When Ag replacing Li (site 1 of 2) in AlCuLi6 (space group P-6m2, #187) (x_Ag = 8.33%) is calculated with r2SCAN meta-GGA, the density of states within about 0.4 eV of the Fermi level is 0.341 states/eV per atom. We ran DFT (PBE) on PtIrO4 (space group Cmmm, #65) and found that its lattice constant a is 6.432 Å, its lattice constant b is 6.467 Å, its lattice constant c is 3.207 Å, its density is 11.23 g/cm³, its mean distance to the nearest neighbour is 1.989 Å and its shortest distance between two atoms is 1.977 Å. When SnSiO4 (space group P2, #3) is calculated with SevenNet-0+D3(BJ) (machine-learned potential), the formation energy is -2.12 eV/atom. When Cr2WNbN2 (space group P4/nmm, #129) is calculated with PW91, the density of states within about 0.4 eV of the Fermi level is 0.441 states/eV per atom. We ran DFT (PBE) on Zn3CdS3Se (space group Amm2) and found that its mean distance from Cd to its 4 nearest neighbours is 2.551 Å. We ran DFT (PBEsol) on neutral Te on the W site in a sheet of WTe2 (periodic cell with 36 atoms) and found that its ionization energy is 4.51 eV. We ran vdW-DF on Mn replacing Co in Al2CoO4 (space group Fd-3m, #227) (on 1 of 4 sublattice sites) and found that its net spin moment of the cell is 2 μB and its largest spin moment on one atom is 4.464 μB. When BaPd2SbBi (space group Pmm2, #25) is calculated with DFT (PBEsol), the density of states within about 0.4 eV of the Fermi level is 0.522 states/eV per atom. We ran LDA+U on VO2 (space group Pnma, #62) and found that its largest spin moment on one atom is 1.068 μB. When AlInPSb (space group R3m, #160) is calculated with DFT (PBE), the lattice constant a is 4.312 Å and the lattice constant c is 20.99 Å. We ran RPBE on the (010) surface of Ge3SSeTe (space group Cm, #8) (film 6.0 angstroms in thickness) and found that its electron affinity is 4.11 eV. When In4Sb3As (space group P-43m) is calculated with DFT (PBE), the bulk modulus is 39 GPa. We ran r2SCAN meta-GGA on the (10-11) surface of Au2La (space group P6/mmm, #191) (film 8.1 angstroms in thickness) and found that its mean distance to the nearest neighbour is 2.870 Å, its distance between the film's outermost nuclei is 5.971 Å and its shortest distance between two atoms is 2.741 Å. When Rh substituting for Ni in TiNiSi (space group F-43m) (1 in 8) is calculated with DFT (PBEsol), the theoretical widest gap near the Fermi level is 0.519 eV and the theoretical gap between filled and empty levels is 0.000 eV. When MgPb2O3 (space group P4mm) is calculated with rev-vdW-DF2 (remark: doubtful), the lattice constant c is 13.67 Å. We ran DFT (PBEsol) on the (001) surface of B20 RuGe (space group P213, #198) (film 9.7 angstroms in thickness) and found that its mean distance to the nearest neighbour is 2.457 Å, its distance between the film's outermost nuclei is 8.066 Å and its shortest distance between two atoms is 2.438 Å.